First-principles data

At the HSE06-D3(BJ)//r2SCAN+rVV10 level, the reaction AlMe2(OiPr) → AlMe(OiPr)* + Me* (AlMe2(OiPr) = isopropoxodimethylaluminium) on Cu2O(100) with 5.6 bridging OH per nm² (a model of copper's native oxide) (1.43 nm² cell) (remark: r2SCAN+rVV10 missed its lab check on barriers) shows a transition-state energy relative to the separated reactants of -0.57 eV.
According to PBEsol on HSE06 geometries, Ni<sub>Si</sub> in 4H-SiC (4H polytype, charge -1, spin 3/2, on the hexagonal site of Si, about C3v symmetry, nucleus: Si with 4 C at 1.85 to 1.90 Å, 3.08 Å from the atom with the most spin, mean of 3 alike) (remark: the isotropic part lacks core polarization) has a ²⁹Si a<sub>iso</sub> of -2.13 MHz and an anisotropic HF interaction constant b for ²⁹Si (defined by A∥ = a + 2b) of -0.62 MHz.
At the r2SCAN with HSE06 band edges level, Ru<sub>i</sub> in monoclinic ZrO<sub>2</sub> (P2<sub>1</sub>/c) (under the most favourable growth conditions for the dopant, Δμ_Ru = 0 eV relative to the elemental phase) (remark: a lower state may be missing; not checked against measurements) shows a charge-state +2 formation energy (E<sub>F</sub> at the VB maximum) of -1.68 eV, a charge-state +1 formation energy (E<sub>F</sub> at the VB maximum) of 1.03 eV, a charge-state 0 formation energy (E<sub>F</sub> at the VB maximum) of 4.64 eV, a charge-state -1 formation energy (E<sub>F</sub> at the VB maximum) of 9.26 eV, a charge-state -2 formation energy (E<sub>F</sub> at the VB maximum) of 13.57 eV and a formation energy with the Fermi level at midgap of 3.52 eV.
At the HSE06 on r2SCAN geometries level, an O atom (bonded to 1 In and 2 Ga; 2.03 Å from the defect) at an O vacancy (charge +2; the missing O was bonded to 1 In and 2 Ga; nearest metals Ga at 1.7 Å, Ga at 2.1 Å, In at 2.8 Å, Zn at 3.0 Å and Ga at 3.4 Å) in In-Ga-Zn oxide (amorphous, 1:4:1 metal atomic ratio) (remark: such values missed their lab check; a learned potential made the glass) shows a NQCC C_Q for ¹⁷O of 4.98 MHz.
According to r2SCAN, RuAl (Pm-3m) (in shear on (110) along [1-10], other stresses relaxed) has a minimum phonon frequency over q-points commensurate with a small supercell at a shear strain of 23.5% (excluding acoustic modes at Γ, imaginary given as negative) of 1.62 THz.
At the r2SCAN level, monoclinic (P21/c) Hf0.5Zr0.5O2 with Ti on 6.25% of the cation sites (clamped to the polar phase's (001) plane at +1% biaxial strain, in its own lowest orientation, one quasi-random Hf15Zr15Ti2O64 cell) (remark: not checked against measurements) shows an average clamped static dielectric constant of 21.1, a static permittivity normal to the film at fixed strain, with its long axis along the film's normal and its twofold axis in the film's plane of 17.2, a ⟨ε<sub>∞</sub>⟩ of 4.85, a lowest principal low-frequency permittivity at constant strain, electronic plus ionic of 16.7, a middle eigenvalue of the static dielectric tensor at fixed strain of 23.2 and a largest eigenvalue of the static dielectric tensor at fixed strain of 23.4.
At the r2SCAN level, Pd on Si's site paired with one Si vacancy in PdSi (Pnma) (remark: not checked against measurements; a lower path may exist) shows a migration volume ΔV<sub>m</sub> (∥ a) of 5.3 Å3, a ν<sub>0</sub> (Vineyard), a-axis hop of 7.9 THz and a modulus of the transition state's imaginary vibrational frequency for the jump along the a axis of 2.2 THz.
According to PBE0-D3(BJ)/SMD//B3LYP-D4, the aqueous reaction Si(NH<sub>2</sub>)<sub>2</sub>F-NHSiH<sub>3</sub> + H<sub>2</sub>F<sub>3</sub>⁻ (Si–N scission, SiN_x cluster model) (associative pathway, 3 additional explicit waters, etchant concentration 1 mol/L) (remark: this method missed its lab check) has a Gibbs energy ΔG at 25 °C of the third intermediate (an adduct) referenced to infinitely separated reactants of -40.1 kJ mol⁻¹, a ΔG‡ of TS4 measured from the separated reactants at 25 °C (step with 2 H transfers) of -31.4 kJ mol⁻¹, a ΔG of adduct intermediate IM4 with respect to the separate reactants at 25 °C of -52.3 kJ mol⁻¹, a Gibbs free energy of the fifth transition state (2 H transfers) relative to the separated reactants at 25 °C of -32.6 kJ mol⁻¹, a relative Gibbs energy of intermediate 5 (adduct, 25 °C, separated reactants = 0) of -71.3 kJ mol⁻¹ and a G(TS6, Si-N breaking) − G(separated reactants) at 25 °C of -28.5 kJ mol⁻¹.
At the CCSD(T)//ωB97X-D3(BJ) level, formation of the PH<sub>3</sub>⁺ fragment ion via e⁻ + B(PH<sub>3</sub>) → B + PH<sub>3</sub>⁺ + 2e⁻ in the gas phase (remark: not checked against measurements; a ground state's spin is unsure) shows a thermodynamic threshold energy at 0 K of 10.19 eV.
According to RPBE//r2SCAN+rVV10, the removal of one surface atom as SiBr4(g) on mixed H/Br-terminated Si(110), made from the one-H-per-top-Si-atom surface by replacing 4.8 H per nm² with Br (1.25 nm² surface cell) (remark: not checked against measurements; an upper bound) has a ΔE<sub>removal</sub> at the most favorable site found, with any ligands drawn from the surface of 4.02 eV.
According to r2SCAN, the v<sub>In</sub>–N<sub>O</sub> center in bixbyite In<sub>2</sub>O<sub>3</sub> (Ia-3) (charge +2, C1 symmetry, local vibrational mode: the highest of 3 found about its light atoms) (remark: its lab check passed, but had no case like this; the defect has a further local mode, which wasn't calculated) has a harmonic ¹⁴N → ¹⁵N isotope shift for the defect N atom of -22.2 cm-1 and a change in harmonic vibrational frequency on ¹⁸O labelling of one ¹⁶O lying 1.25 Å from the N of the defect of -24.6 cm-1.
At the r2SCAN+rVV10 level, Mg in place of Zn at the 180° domain wall on (11-20) in wurtzite ZnO (the armchair inversion boundary, charge 0, one defect per 116 Å² of wall) (remark: not checked against measurements) shows a defect–domain-wall binding energy (positive = attractive) of 0.014 eV and an absolute difference in defect energy between the two domains of 0.000 eV.
According to binary-encounter-Bethe (BEB) theory on Hartree-Fock orbitals with an ωB97M-V threshold, gaseous SiF(OMe)3 (name: fluorotrimethoxysilane) (remark: not checked against measurements) has a Maxwellian-averaged ionization rate coefficient at an electron temperature of 2 eV of 1.5e-16 m³/s, a Maxwellian-averaged ionization rate coefficient at an electron temperature of 3 eV of 1.5e-15 m³/s, a Maxwellian-averaged ionization rate coefficient at an electron temperature of 5 eV of 1.3e-14 m³/s and a Maxwellian-averaged ionization rate coefficient at an electron temperature of 10 eV of 8.2e-14 m³/s.
At the r2SCAN level, a Zn atom (bonded to 4 O at 1.88 to 2.27 Å) in low-density non-crystalline InGaZnO<sub>4</sub> (mass density 4.75 g/cm³) (quenched structure 5, no defects) (remark: such values missed their lab check; a learned potential made the glass) shows an electric quadrupole interaction constant C_Q(⁶⁷Zn) of -31.0 MHz and an asymmetry parameter η of the electric field gradient tensor of 0.88.
According to B3LYP-D4/C-PCM, the intermediate in the aqueous cleavage of the Si-C bond of Si(OH)3-C(SiH3)3 (a cluster model of SiC or SiCO) by OH⁻ (3 further explicit waters, etchant at 1 mol/L, associative path; at this point: adduct) has a Si-C bond distance (bond to the leaving group) of 1.924 angstrom.
According to r2SCAN, an O atom (bonded to 1 In, 2 Ga and 1 Zn; 3.24 Å from the defect) at an O vacancy (charge +2; the missing O was bonded to 3 In and 1 Zn; nearest metals In at 2.1 Å, In at 2.4 Å, Zn at 2.5 Å, In at 2.8 Å and Zn at 3.1 Å) in In-Ga-Zn oxide (amorphous, 2:1:1 metal atomic ratio) (remark: not checked against measurements; a learned potential made the glass; includes a lasting rearrangement of the glass; without the cell's charged background, about 0.2 eV higher per unit of positive charge; with the core hole its sign may differ) has an initial-state O 1s core-level shift (CLS) from the mean O binding energy in the defect-free film of 0.08 eV and a ΔE<sub>B</sub>(O 1s, initial state) with respect to the same site in the defect-free cell of -0.10 eV.